| Compound | Case | Theory | Remark | Result |
|---|---|---|---|---|
| bare HfO2(-111) in the monoclinic phase | reaction TaCl5 → TaCl4* + Cl* (dissociative adsorption), computational cell spanning 1.31 nm^2 | r2SCAN+rVV10 | - | zero-point energy correction to the activation barrier from the adsorbed state 0.00 eV; zero-point energy of the transition state relative to that of the isolated reactants 0.03 eV; vibrational zero-point contribution to the adsorption energy ΔE_ads in the pre-reaction complex 0.03 eV; ZPE contribution to the product energy relative to the separated reactants 0.03 eV |
| α-cristobalite SiO2(101) with 4.9 single silanols per nm² | band of the O-H stretch of hydrogen-bonded OH bonded to Hf and Si (one mode per cell) at the reacting site before the step O-HfCl3* + H2Se → O-HfCl2(SeH)* + HCl (earlier: HfCl4 binds at O-H and loses Cl as HCl), 1.6 nm² cell | r2SCAN+rVV10 | such values missed their lab check in r2SCAN+rVV10 | vibrational frequency in the harmonic approximation 3537 cm^-1; ν̃_harm with H replaced by ²H 2576 cm^-1 |